Calculated properties

When Al$_3$Sc (space group Pm$\bar{3}$m) (Cu3Au-type (L1_2) structure, compressive loading along [110], other stress components fully relaxed) is calculated with r2SCAN (remark: past the first instability in r2SCAN), the (V − V$_0$)/V$_0$ at 18% strain in compression is -13.1 %, the (V − V$_0$)/V$_0$ at 20% strain in compression is -14.6 %, the (V − V$_0$)/V$_0$ at 22% strain in compression is -15.7 %, the (V − V$_0$)/V$_0$ at 24% strain in compression is -17.0 %, the (V − V$_0$)/V$_0$ at 26% strain in compression is -19.0 % and the (V − V$_0$)/V$_0$ at 28% strain in compression is -20.6 %. We ran PBEsol on r2SCAN geometries on dissolved Na in Ti2N (space group P42/mnm) (rich limits set by the pure elements or spontaneous vacancies, ignoring other compounds) (remark: the same calculation in r2SCAN missed its lab check) and found that its activation energy for Ti-vacancy-mediated diffusion at equilibrium under Ti-rich conditions, referenced to the most stable site is 6.11 eV and its equilibrium activation energy for diffusion by the Ti vacancy mechanism, relative to its most stable site (N-rich limit) is 3.90 eV.